1. Cd2H3F (Pn-3m): DFT (r2SCAN) volume per atom 11.7 Å3/atom
2. Pd, (10-10) film, ca. 14 Å thick, outermost palladium exchanged for rhodium: DFT (r2SCAN) (remark: doubtful) WF 5.10 eV
3. TiSiC2 (No. 186), Nb-on-Ti substitution, 1/8 substitution: DFT (PBE) computed largest gap near EF 1.144 eV, computed highest occupied to lowest unoccupied eigenvalue gap 0.000 eV
4. Fe2Co (No. 69): DFT (PBEsol) net magnetization 2.22 μ_B/atom
5. Ti2NbTa2C5 (Cm), neutral Ti vacancy (site 2 of 2), 30-atom cell, from the pure elements: DFT (PBEsol) (remark: doubtful: it includes the strain energy of another functional's geometry) defect formation energy 6.59 eV
6. In2AlGaO6 (No. 8): DFT (PBE) volume per atom 12.2 Å3/atom
7. Al2SeS (R3m), sheet, 3 layers: PBE+D3(BJ) energy of cleavage 0.29 J/m2
8. LuCuS2 (No. 156), (11-20) surface, 3.8 Å thick film: DFT (PBE) ionization energy 5.04 eV